bare Ru(0001), reaction HfCp(OMe)3 → C8H13HfO3* + H* (by C-H scission; HfCp(OMe)3 = (cyclopentadienyl)trimethoxohafnium) at a full inhibitor layer of (dimethylamino)trimethylsilane (bound by SiMe3(NMe2) → SiC5H14N* + ½ H2; 1.9 per nm²), 1.57 nm² cell
functional: optB88-vdW//r²SCAN+rVV10
remark: not checked against measurements; the inhibitors move aside, over an unknown barrier
energy of the transition state with respect to the separated reactants: 0.56 eV
activation energy from the adsorbed state: 1.28 eV
change in transition-state energy due to the inhibitor (inhibited − uninhibited, most favorable site on each): 2.38 eV
adsorbed-product state energy with respect to the isolated reactants: -0.21 eV

a-SiO2 with an OH site density of 4.1 sites/nm², reaction O-[C4H12NSi]* + HfCp2Me2 → O-Hf(C5H5)2Me* + [C4H12NSi]Me (HfCp2Me2 = bis(cyclopentadienyl)dimethylhafnium) at a full inhibitor layer of bis(dimethylamino)dimethylsilane (bound by SiMe2(NMe2)2 + H* → SiC4H12N* + C2H7N; 2.1 per nm²), in-plane cell area 1.45 nm²
functional: ωB97M-V//r²SCAN+rVV10
remark: not checked against measurements; a higher saddle may lie on the way; from a constrained structure, not a true saddle; one patch of a glass that a learned potential made; the slab has a lower form
energy of the transition state with respect to the separated reactants: 1.77 eV
activation energy from the adsorbed state: 2.74 eV

a-HfO2 with an OH site density of 6.7 sites/nm², reaction O-H* + MoCl5 → O-MoCl4* + HCl at a full inhibitor layer of ethanol (bound by EtOH + OH* → C2H5O* + H2O; 5.9 per nm²), in-plane cell area 1.19 nm²
functional: HSE06-D3(BJ)//r²SCAN+rVV10
remark: not checked against measurements; from a constrained structure, not a true saddle; one patch of a glass that a learned potential made
energy of the transition state with respect to the separated reactants: 0.10 eV
change in transition-state energy due to the inhibitor (inhibited − uninhibited, most favorable site on each): 2.46 eV

clean W(110), reaction MoCl5 → MoCl4* + Cl* at a full inhibitor layer of iodoethane (bound by EtI → C2H4* + I* + ½ H2; 2.7 per nm²), less one molecule per cell,, in-plane cell area 1.48 nm²
functional: rev-vdW-DF2//r²SCAN+rVV10
remark: not checked against measurements; an unconfirmed saddle; the inhibitors move aside, over an unknown barrier; the reference layer relaxed to a lower form
energy of the transition state with respect to the separated reactants: -5.13 eV
activation energy from the adsorbed state: 0.26 eV
change in transition-state energy due to the inhibitor (inhibited − uninhibited, most favorable site on each): 1.00 eV

amorphous Si3N4 with surface densities of 4.3 NH2 and 4.3 NH per nm², reaction N-H* + HfCl4 → N-HfCl3* + HCl at a full inhibitor layer of methanesulfonic acid (bound by MeSO3H + NH2* → CH3SO3* + NH3; 3.4 per nm²), less one molecule per cell,, in-plane cell area 1.16 nm²
functional: r²SCAN+rVV10
remark: not checked against measurements; an unconfirmed saddle; its edge-sharing tetrahedra may be unusually reactive; one patch of a glass that a learned potential made; the slab has a lower form
energy of the transition state with respect to the separated reactants: -0.04 eV
activation energy from the adsorbed state: 1.15 eV
change in transition-state energy due to the inhibitor (inhibited − uninhibited, most favorable site on each): 1.24 eV

2×1-reconstructed clean Si(001), reaction NH3(g) → NH2* + H* (dissociative adsorption; NH2 goes to the Si atom and H to the Ge atom) at neighbouring atoms of two dimers in one row (bare Si and bare Ge), in-plane supercell area 2.36 nm²
functional: rev-vdW-DF2//r²SCAN+rVV10
remark: r2SCAN+rVV10 missed its lab check on barriers; a state with two lone dangling bonds may have a lower, spin-polarized form
E_TS − E(separated reactants): -0.41 eV
energy barrier of the reverse step: 0.85 eV

amorphous MoO3, OH coverage 4.1 nm⁻² (native MoOx model), reaction Hf(NMe2)4 → Hf(NMe2)3* + NMe2* (Hf(NMe2)4 = tetrakis(dimethylamido)hafnium) at a full inhibitor layer of (dimethylamino)trimethylsilane (bound by SiMe3(NMe2) + H* → SiC3H9* + C2H7N; 2.7 per nm²), in-plane cell area 1.46 nm²
functional: HSE06-D3(BJ)//r²SCAN+rVV10
remark: not checked against measurements; a surface atom is drawn up, over an unknown barrier; from a constrained structure, not a true saddle; one patch of a glass that a learned potential made
energy of the transition state with respect to the separated reactants: 0.17 eV
activation energy from the adsorbed state: 1.05 eV
change in transition-state energy due to the inhibitor (inhibited − uninhibited, most favorable site on each): 0.98 eV

a-Al2O3 with an OH site density of 7.2 sites/nm², reaction O-[C3H9Si]* + MoOF4 → O-MoOF3* + [C3H9Si]F at a full inhibitor layer of (dimethylamino)trimethylsilane (bound by SiMe3(NMe2) + H* → SiC3H9* + C2H7N; 2.7 per nm²), less one molecule per cell,, in-plane cell area 1.11 nm²
functional: optB88-vdW//r²SCAN+rVV10
remark: not checked against measurements; an unconfirmed saddle; one patch of a glass that a learned potential made; the slab has a lower form
energy of the transition state with respect to the separated reactants: -0.51 eV
activation energy from the adsorbed state: 0.95 eV

clean Mo(110), reaction MoOCl4 → MoOCl3* + Cl* at a full inhibitor layer of aniline (bound by aniline → C6H6N* + ½ H2; 2.6 per nm²), in-plane cell area 1.54 nm²
functional: optB88-vdW//r²SCAN+rVV10
remark: not checked against measurements; the inhibitors move aside, over an unknown barrier; the top may be a constrained point on the way into the layer
energy of the transition state with respect to the separated reactants: 0.12 eV

phosphosilicate glass with one P to eight Si (modelled as Si32P4O74), reaction Si-O + H2 → Si-H + H-O of one molecule with one Si-O bond, mean over 3 typical bonds
functional: PBE0-D3(BJ) on r²SCAN+rVV10 geometries
remark: barely checked against measurements; the glass is a bond-switching model; probably about 0.2 eV too low, to judge by coupled cluster on molecules
TS energy (relative to the isolated molecule and bare glass): 2.68 eV
activation energy E_a from the lowest-energy pre-reaction state at the bond: 2.69 eV

clean TiN (100) facet, reaction Ru(dmbd)(CO)3 → Ru(CO)3* + dmbd* (Ru(dmbd)(CO)3 = tricarbonyl(2,3-dimethylbutadiene)ruthenium) at a full inhibitor layer of butylphosphonic acid (bound by BuPO3H2 → PC4H10O3* + ½ H2; 5.6 per nm²), in-plane cell area 1.78 nm²
functional: rev-vdW-DF2//r²SCAN+rVV10
remark: not checked against measurements; a structure isn't fully relaxed; a surface atom is drawn up, over an unknown barrier; from a constrained structure, not a true saddle; its electronic state is in doubt; the inhibitors move aside, over an unknown barrier
energy of the transition state with respect to the separated reactants: 9.51 eV
activation energy from the adsorbed state: 9.90 eV
change in transition-state energy due to the inhibitor (inhibited − uninhibited, most favorable site on each): 10.00 eV